- As2Ni2U (space group P4/nmm): GGA-PBEsol magnetization M 0.4 Bohr magnetons per atom
- Co2NiTa (100) (space group I-4m2), film thickness 7.2 Å: GGA-PBEsol magnetization M 0.4 Bohr magnetons per atom
- Fe2MnNi (space group P4mm): HSE magnetization M 2.5 Bohr magnetons per atom
- CoNi2 (space group C2/c), (100) surface, 8.0 Å film: r²SCAN magnetization M 1.1 Bohr magnetons per atom
- BaYb2NiO5, (100) film, about 7 Å thick, with Co for the outermost Ni: r²SCAN (remark: 4f moments left out) magnetization M 0.3 Bohr magnetons per atom
- CrSiTe3 (chromium silicon telluride) (space group R-3), two-dimensional crystal, 2-layer: HSE magnetization M 0.6 Bohr magnetons per atom
- Fe3NiGa12 (space group Amm2): HSE magnetization M 0.1 Bohr magnetons per atom
- CoFePt2 (010) (space group Cm), film thickness 5.4 Å: GGA-PBEsol magnetization M 1.4 Bohr magnetons per atom
- KNa2CrO4 (space group I-42m), (100) surface, 14.4 Å film: r²SCAN+rVV10 magnetization M 0.1 Bohr magnetons per atom
- Co2Mn3Te6 (space group R-3): DFT-LDA magnetization M 0.8 Bohr magnetons per atom
- MnPt5 (010) (space group Cmmm), film thickness 11.7 Å: r²SCAN magnetization M 0.8 Bohr magnetons per atom
- Co8Pt (space group I4/mmm): DFT-LDA magnetization M 1.4 Bohr magnetons per atom
- Mn2ZnO6 (space group P-31m), (10-10) surface, 12.4 Å film: vdW-DF-cx magnetization M 0.4 Bohr magnetons per atom
- Fe4ZnGa (space group C2/m), (110) surface, 3.5 Å film: HSE magnetization M 2.1 Bohr magnetons per atom
- Rb2VCl3F (space group Immm): r²SCAN (remark: not the ground state) magnetization M 0.4 Bohr magnetons per atom
- Co2Cu3Ni (11-20) (space group P3m1), film thickness 3.7 Å: GGA-PBEsol magnetization M 0.7 Bohr magnetons per atom
- AlFeLa2O6 (100) (space group I4/m), film thickness 5.4 Å: r²SCAN+rVV10 (remark: not the ground state) magnetization M 0.5 Bohr magnetons per atom
- BaCo4P4Y (101) (space group P4/mmm), film thickness 3.5 Å: HISS (remark: doubtful) magnetization M 0.5 Bohr magnetons per atom
- AuFePt2 (11-20) (space group R-3m), film thickness 8.3 Å: GGA-PBEsol magnetization M 0.9 Bohr magnetons per atom
- CoPt3 (110) (space group Pmmm), film thickness 8.8 Å: GGA-PBEsol magnetization M 0.7 Bohr magnetons per atom
- AgTe8V4 (001) (space group F-43m), film thickness 5.4 Å: DFT-LDA magnetization M 0.4 Bohr magnetons per atom
- Sn2V (101) (space group I4/mcm), film thickness 6.2 Å: HSE magnetization M 0.3 Bohr magnetons per atom
- Ru4Co, (0001) film, about 11 Å thick ({111} on the underlying cubic axes): MS-B86bl (remark: doubtful) magnetization M 0.3 Bohr magnetons per atom
- MnNi6Pt5 (010) (space group Cmmm), film thickness 5.6 Å: GGA-PBEsol magnetization M 0.6 Bohr magnetons per atom